Simulation summary

We ran PBEsol ΔSCF on r2SCAN+rVV10 geometries on an N atom (bonded to 2 H and N, and to Si of the surface) of intact adsorbed N2H4 on bare Si0.5Ge0.5(100) in the p(2×2) buckled-dimer reconstruction (adsorption density 0.82 nm⁻²) (remark: not checked against measurements; one random arrangement of the alloy) and found that its N 1s binding energy shift relative to N bonded to 2 H and N in gas-phase N2H4 is 0.85 eV.